Simulation summary

ScAg4 in I4/m, (110) facet
functional: r²SCAN+rVV10
vacuum work function: 4.29 eV

Na2Th4P5 in P-3m1, (0001) facet
functional: r²SCAN+rVV10
vacuum work function: 1.73 eV

CsCl-type OsAl, (310) facet
functional: r²SCAN
vacuum work function: 4.37 eV

RaNi2As2 in I4/mmm, (101) facet, no spin
functional: r²SCAN
vacuum work function: 3.98 eV

LaIrSb in Pnma, (101) facet
functional: r²SCAN+rVV10
vacuum work function: 2.75 eV

Na2Zr6N7 in P-3m1, (0001) facet
functional: r²SCAN+rVV10
vacuum work function: 3.64 eV

CrBe3 in Pm-3m, (111) surface, no spin
functional: PBE
vacuum work function: 4.78 eV

cubic vanadium nitride, (100) facet
functional: r²SCAN+rVV10
vacuum work function: 3.64 eV
lab value: VN (Fm-3m): work function = 3.56 eV

CsCu2Se2 in I4/mmm, (103) surface
functional: PBE
vacuum work function: 4.04 eV

BaAl2Sn2 in I4/mmm, (001) facet
functional: r²SCAN
vacuum work function: 1.80 eV

BaSi2 in P6/mmm, (10-11) surface
functional: r²SCAN+rVV10
vacuum work function: 3.14 eV

YH (yttrium monohydride) in P42/mmc, (101) facet
functional: r²SCAN+rVV10
vacuum work function: 3.27 eV

ZrW2 in Fd-3m, (111) surface
functional: r²SCAN
vacuum work function: 3.00 eV

ZrNbN2 in R-3m, (10-14) facet
functional: PBE
vacuum work function: 2.66 eV

CsPt4Al4 in I4/m, (110) facet
functional: r²SCAN
vacuum work function: 2.28 eV

LiY2Ru in Amm2, (100) facet
functional: r²SCAN+rVV10
vacuum work function: 2.79 eV